DFT results

At the HSE06 level, a Hf atom (bonded to 5 O at 2.02 to 2.18 Å; 2.1 Å from the defect's centre; 2.5 Å into the amorphous HfO2 from the interface) at an O vacancy (charge 0; 2.7 Å into the amorphous HfO2 from the interface) in a stack of HfO₂/Si(001) stack (remark: one small model of the interface) shows a hafnium partial atomic charge (IAO scheme, ground state) of 1.31 e.